{"formula": "PdNiF6", "sg": "R-3", "case": "(10-10) slab, 4.3-Å-thick slab", "xc": "r2SCAN+rVV10", "largest spin moment on one atom [μB]": 2.072}